According to GGA-PBEsol, rhombohedral In2Al5P3Bi4 (R3m) has a ΔE_f of 0.0 eV/atom. At the GGA-PBEsol level, rhombohedral BeMg3Se2Te2 (R3m) shows a ΔE_f of -0.9 eV/atom. At the r2SCAN meta-GGA level, rhombohedral NbLaCa2O6 (R-3) shows a ΔE_f of -3.3 eV/atom. According to r2SCAN+D3(BJ), AlSe (R3m) has a ΔE_f of -0.8 eV/atom. At the r2SCAN+SOC level, rhombohedral Ga3ScSe2Te4 (R3m) (remark: doubtful: it includes the strain energy of another functional's geometry) shows a ΔE_f of -0.6 eV/atom. At the PET-MAD-S 1.6 (machine-learned potential) level, cubic InScF6 (Fm-3m) shows a ΔE_f of -3.5 eV/atom. According to DFT-LDA, trigonal Sn3TiC4 (P3m1) has a ΔE_f of 0.6 eV/atom. At the SCAN level, tetragonal CuZr2Y (P4mm) shows a ΔE_f of -0.1 eV/atom.